DFT results

Co<sub>4</sub>FeGe, slab cut parallel to the (100) plane, about 15 Å thick (on the ordered crystal's own axes) / LDA / electron work function 4.20 eV
ordered W<sub>0.4</sub>Mo<sub>0.6</sub>, slab cut parallel to the (110) plane, about 9 Å thick, with Co for the outermost Mo / HSE06 (remark: doubtful: the result may owe much to the strain of another method's geometry) / electron work function 4.28 eV
W<sub>2</sub>VSi<sub>6</sub> (I4/mmm), Mn at the vanadium position (Mn<sub>V</sub>), 1 in 4 / r2SCAN+rVV10 / density of electronic states g(E) within roughly 0.4 eV on either side of the Fermi level 0.213 states/eV per atom
vanadyl molybdate (P4/n), Au at the Mo position (Au<sub>Mo</sub>), 1 in 4 / PBEsol / substitution energy E<sub>sub</sub> 6.61 eV
Ni<sub>2</sub>Co<sub>3</sub>Fe<sub>2</sub>(100) (C2/m), 11.5 Å film / PBEsol / density of electronic states g(E) within roughly 0.2 eV on either side of the Fermi level 0.956 states/eV per atom / spin polarisation in the vicinity of the Fermi level -65.34 % / maximum site-projected spin moment 2.969 Bohr magnetons
Na2AgCl3 (Immm) / r2SCAN / V/N 21.6 Å³ per atom
AlNbHf<sub>2</sub>(010) (Cmcm), 4.9 Å film / PET-OMAD-S (machine-learned potential) / surface energy γ 1.97 J/m²
InSbCl<sub>6</sub> (P312), neutral Cl interstitial (Cl<sub>i</sub>), 24-atom cell, from the pure elements / r2SCAN+D3(BJ) / E<sub>form</sub> 1.18 eV
Al<sub>3</sub>CuLa<sub>3</sub>Si<sub>2</sub> (P31m), Ga at the Si position (Ga<sub>Si</sub>), 1 in 6 / r2SCAN+SOC (remark: doubtful: it includes the strain energy of another functional's geometry) / substitution energy E<sub>sub</sub> 0.14 eV
MgCaSrAsSb (Cmc2<sub>1</sub>) / revTPSS (remark: doubtful: it includes the strain energy of another functional's geometry) / heat of formation -1.07 eV/atom
BaMg4Ge3 (P4/mmm), neutral Ge vacancy (8-fold site), 32-atom cell / r2SCAN / density of electronic states g(E) within roughly 0.4 eV on either side of the Fermi level 0.215 states/eV per atom
LaHfGe3 (P63/mmc) / PET-MAD-S 1.6 (machine-learned potential) / lowest zone-center optical phonon frequency (negative if imaginary) 67.05 cm⁻¹